- a-In-Zn-O (cation ratio In:Zn = 1:1), O atom (bonded to 3 In and 1 Zn; 3.85 Å from the defect) at interstitial H (charge +1; as a hydroxyl; nearest metals In at 2.6 Å, Zn at 2.6 Å, In at 2.7 Å, In at 2.9 Å and In at 3.0 Å): r2SCAN meta-GGA (remark: such values missed their lab check; a learned potential made the glass; includes a lasting rearrangement of the glass) C_Q (e²qQ/h) of ¹⁷O -2.02 MHz, electric field gradient asymmetry parameter 0.45
- amorphous Ta2O5 with 4.7 OH/nm², tetrakis(dimethylamido)hafnium adsorbed, 1.27 nm² periodic slab model: r²SCAN+rVV10 (remark: one patch of a glass that a learned potential made; the slab has a lower form) nearest-neighbour distance from the molecule's N to surface Ta 2.14 Å, nearest-neighbour distance from the molecule's Hf to surface O 2.17 Å, nearest-neighbour distance from the molecule's N to surface H 1.75 Å, percentage elongation of the most stretched Hf-N bond of the adsorbate 15 %, net Bader charge of the adsorbed molecule 0.25 e
- InGaZnO4 (amorphous, low density, 5.24 g/cm³), Ga atom (neighbours O at 1.84, 1.85, 1.90 and 1.91 Å; nearest metal Zn at 3.07 Å; 2.88 Å from the defect) at interstitial H (charge +1; as a hydroxyl; nearest metals In at 2.4 Å, In at 2.6 Å, Ga at 2.9 Å, Ga at 3.0 Å and Zn at 3.2 Å): HSE06 on r²SCAN geometries (remark: such values missed their lab check; a learned potential made the glass) C_Q (e²qQ/h) of ⁷¹Ga 29.3 MHz, electric field gradient asymmetry parameter 0.27
- InGaZnO4 (R3m) containing 3.1×10²¹ cm⁻³ of Al_In defects (25% of In sites), Ga/Zn layer-ordered crystal, periodic neutral dopants, pristine r2SCAN cell, no SOC: TASK on r²SCAN geometries (remark: not checked against measurements) M_rms·V_cell for dopant scattering of electrons (q = 1.12 Å⁻¹, states 2.69 eV from Ec) 25 eV Å³
- GaAs in F-43m, periodically ordered alloy containing 1 B_Ga per 8 Ga lattice sites, Ga7BAs8 (F-43m), uncharged cell, pure shear stress on (111) along [11-2], other stresses zero: r2SCAN meta-GGA strain along the plane normal under 1.4% shear 0.0 %, strain along the plane normal under 3.5% shear 0.0 %, strain along the plane normal under 7% shear 0.1 %, strain along the plane normal under 10.5% shear 0.2 %, strain along the plane normal under 14% shear 0.2 %, strain along the plane normal under 17.5% shear 0.3 %
- hexagonal La2O3, H–H defect pair (H_i–H_i), charge -1, spin 1/2, about C2 symmetry, nucleus: O with 4 La at 2.35 to 2.47 Å and 1 H at 2.46 Å, 2.46 Å from the atom with the most spin, mean of 2 alike: PBEsol on HSE06 geometries (remark: this charge is never the stable one) ¹⁷O isotropic hyperfine coupling constant -8.48 MHz, anisotropic part b of the ¹⁷O hyperfine interaction (A∥ = a_iso + 2b) -10.5 MHz, ¹⁷O quadrupole coupling constant 0.48 MHz, N↑ − N↓ in the atom's Voronoi cell 0.065 electrons
- cobalt at the coincidence-lattice interface of molybdenum (110) with the tantalum-terminated (0001) face of WC-type TaN, 1 solute per 1.05 nm², 15:14 surface unit cell match, twist angle 0.4°, TaN strain 1.4% and -0.7%: r2SCAN meta-GGA (remark: not checked against measurements; an idealized interface, with no sites tried inside the TaN; the host has moments that may be an artifact) solute segregation energy to the free TaN fracture surface relative to a substitutional site in bulk Mo (negative if bound) -0.73 eV
- non-crystalline In–Ga–Zn oxide with [In]:[Ga]:[Zn] = 1:2:1, 12 O atoms (those within 4 Å of the defect) at an O vacancy holding one H (charge -1; as H on metal; the missing O was bonded to 1 In, 2 Ga and 1 Zn; nearest metals Zn at 1.8 Å, In at 2.2 Å, Ga at 2.4 Å, Ga at 3.1 Å and Zn at 3.4 Å): r2SCAN meta-GGA (remark: not checked against measurements; a learned potential made the glass; it may ionize in a larger cell; metals trap two of the electrons, and in HSE06 such forms are almost never as stable as charge +1; without the cell's charged background, about 0.2 eV higher per unit of positive charge) initial-state ⟨EB(defect) − EB(no defect)⟩ for the O 1s level of the same atoms 0.04 eV
- rutile SnO2 in P42/mnm, Si on Sn's site, charge +1, spin 1/2, about C2v symmetry, nucleus: O with 1 Si at 2.13 Å and 2 Sn at 2.24 Å, with the most spin: PBEsol on HSE06 geometries ¹⁷O isotropic hyperfine coupling constant -19.0 MHz, anisotropic part b of the ¹⁷O hyperfine interaction (A∥ = a_iso + 2b) -70.6 MHz, ¹⁷O quadrupole coupling constant -3.11 MHz, N↑ − N↓ in the atom's Voronoi cell 0.492 electrons
- a-In-Ga-O (cation ratio In:Ga = 3:1), In atom (bonded to 5 O; 3.92 Å from the defect) at an O vacancy holding one H (charge +1; as H on metal; the missing O was bonded to 1 In and 2 Ga; nearest metals Ga at 1.7 Å, In at 2.2 Å, Ga at 2.4 Å, Ga at 2.7 Å and Ga at 3.5 Å): r2SCAN meta-GGA (remark: such values missed their lab check, which had only other elements; a learned potential made the glass) ¹¹⁵In quadrupole coupling C_Q (eQV_zz/h) 257 MHz, electric field gradient asymmetry parameter 0.39
- non-crystalline In–Ga–Zn oxide with [In]:[Ga]:[Zn] = 5:1:3, O atom (bonded to 4 In; 2.37 Å from the defect) at interstitial H (charge +1; as a hydroxyl; nearest metals Zn at 2.4 Å, In at 2.5 Å, In at 2.8 Å, In at 3.0 Å and In at 3.1 Å): LAK on r²SCAN geometries (remark: such values missed their lab check; a learned potential made the glass) C_Q (e²qQ/h) of ¹⁷O -2.29 MHz
- decomposition of surface-bound CHC(CF2)O to surface-bound CHC(CF)O and fluorine adatom on Cu(111): harmonic transition-state theory on RPBE//rev-vdW-DF2 log10 kf(200 °C) in s⁻¹ 6.6, log10 kf(300 °C) in s⁻¹ 7.8, log10 kf(400 °C) in s⁻¹ 8.6, log10 of the backward rate constant in site⁻¹ s⁻¹ at 300 °C and unit coverages 8.0
- clean NiO(100), ligand transfer O* + SOCl2 → O-SOCl* + Cl*, which hands Cl to a top Ni atom (originally bonded to 5 O), in-plane supercell area: 1.38 nm2: r²SCAN+rVV10 (remark: a surface atom is also pulled from its site) zero-point energy change upon adsorption prior to reaction 0.04 eV
- Mo(110), with half a layer of O in threefold hollows (2×1), Si atom (bonded to 3 H, and to 2 Mo of the surface) of intact adsorbed Si2H6, coverage 0.89 per nm²: r²SCAN ΔSCF on r²SCAN+rVV10 geometries (remark: its lab check passed, but had no case like this; partly dissociated, with a bond stretched by over 18%) Si 2p3/2 core-level binding energy (CLBE, Fermi-level reference, aligned to one measured peak) 99.39 eV
- M-phase (P21/c) HfO2 (-111) film with 6 layers of metal ions and vacuum on both sides, bare, defects per 44 Å²: 1 Mg on Hf and 1 V_O, dopant position: middle layers: one-shot HSE06 on r²SCAN+rVV10 orbitals and geometries (remark: not checked against measurements; the k-mesh can miss a band edge) ionization energy of the surface with the higher vacuum level 7.60 eV, lower of the two faces' vacuum levels minus the valence band edge energy 7.39 eV, depth of the conduction band minimum below the higher of the two surface vacuum levels 2.86 eV, electron affinity χ at the face with the lower vacuum level 2.66 eV, calculated Eg (counting any surface states) 4.73 eV
- pristine rutile TiO2(110) after adsorption of 7.8 HF/nm², in-plane supercell area: 1.15 nm2: r²SCAN+rVV10 (remark: a rebuilt layer, which a real surface needn't reach; from a provisional projection; sensitive to the slab's thickness) ⟨ICOHP⟩ of intact Ti–O back bonds, before modification, surface Ti sites taking up 1 added F -4.34 eV, avg. ICOHP (Ti–O back bonds, intact), after modification, surface Ti bound to 1 added F -4.27 eV
- OH-terminated a-WO3 (4.1 OH/nm²) as a model for tungsten native oxide, reaction O-H* + butanal → O-(butanal·H)*, 1.46 nm² periodic slab model: optB88-vdW//r²SCAN+rVV10 (remark: r2SCAN+rVV10 missed its lab check on barriers; one patch of a glass that a learned potential made) Ea from the adsorbed state 0.60 eV, transition-state energy relative to the separated reactants -0.58 eV
- gaseous SiH(OMe)3, name: trimethoxysilane: ωB97M-V//ωB97X-D3(BJ) (remark: not checked against measurements) IP_vert 10.57 eV, adiabatic ionisation energy 9.75 eV
- monoclinic ZrO2 in P21/c, interstitial N, charge +3, C1 symmetry: HSE06 at r²SCAN's lattice mean separation of the defect's nitrogen atom from 2 neighbouring oxygen atoms 1.248 Å
- near-interface trivalent silicon (two Si back bonds, one O back bond), HfO2/SiO2 bilayer on Si(001), 0.5 Å into the Si from interface 4, the lower (001) face of Si against SiO2, total charge 0, reaction: Si-H → bare Si + H in a nearby bond: r²SCAN + transition-state theory with a kT/h prefactor (remark: one path at one site in one model; the bonds that change differ from those named; the same calculation in HSE06 missed its lab check) order of magnitude, log10(k/s⁻¹), of the forward rate with zero-point vibrational energy correction at 125 °C -21.4, order of magnitude, log10(k/s⁻¹), of the forward rate with zero-point vibrational energy correction at 400 °C -7.2, log10 kr (s⁻¹, ZPE-corrected, T = 125 °C) 1.3, log10 kr (s⁻¹, ZPE-corrected, T = 400 °C) 6.3
- C substituting for one Rh atom in the first layer of the Rh(100) surface, C displaced from the lattice site after relaxation: rev-vdW-DF2 (remark: this method missed its lab check on pure metals) C-on-Rh formation energy E_form (chemical potentials: gas-phase CH4 − 2 H2 for C, elemental solid for Rh) 1.60 eV, E_segr from a like site at 3.7 Å depth to this site (negative if exothermic) -1.97 eV
- CH2/Ni(111): rev-vdW-DF2 shortest interfacial C–Ni bond, adsorbate C to surface Ni 1.90 Å, shortest interfacial H–Ni bond, adsorbate H to surface Ni 1.74 Å, maximum C–H bond distance in the adsorbate 1.17 Å
- amorphous Ga-Zn oxide (Ga:Zn = 5:1), Ga atom (bonded to 4 O; 3.26 Å from the defect) at interstitial H (charge -1; as a hydroxyl; nearest metals Ga at 2.6 Å, Zn at 2.7 Å, Ga at 3.1 Å, Ga at 3.2 Å and Ga at 3.3 Å): r2SCAN meta-GGA (remark: not checked against measurements; a learned potential made the glass; metals trap two of the electrons, and in HSE06 such forms are almost never as stable as charge +1; includes a lasting rearrangement of the glass; without the cell's charged background, about 0.2 eV higher per unit of positive charge; with the core hole its sign may differ) initial-state Ga 1s core-level binding energy shift relative to the Ga average in the defect-free film -0.11 eV, Ga 1s binding energy shift in the initial-state approximation, relative to the same atom without the defect -0.10 eV
- In-on-Al substitutional defect near the amorphous Al2O3/amorphous InGaZnO4 heterointerface, 0.2 Å deep in the a-InGaZnO4 layer measured from interface 1, bonded to 5 O: TASK (remark: one site in one model; a metastable level in HSE06; the same calculation in HSE06 missed its lab check) +2/+1 trap level above the valence band edge of amorphous InGaZnO4 0.15 eV